| compound | space group | system | functional | result |
|---|---|---|---|---|
| WMoTa2S8 | P3m1 | at 2 GPa | PBE+D3(BJ) | lattice constant a 3.208 Å; unit-cell parameter c 23.53 Å; ρ 7.112 g/cc; average nearest-neighbor distance 2.427 Å; smallest first-neighbour distance of tantalum 2.440 Å; longest center-to-vertex distance in the Ta coordination polyhedron 2.445 Å |
| TaTi2Al6 | C222 | - | r2SCAN | DOS near E_F (about ±0.2 eV) 0.992 states/eV per atom |
| Hf5C2N3 | I4/mmm | uniaxially strained by +1.2% along [001] | LDA | theoretical band gap E_g 0.0 eV |
| copper(I) oxide (Cu2O) | Pn-3m | +2.4% biaxial strain parallel to (110) | rigid-ion Morse (force field) | strain energy 3.559 meV/atom; average in-plane stress (tensile positive) 1.931 GPa |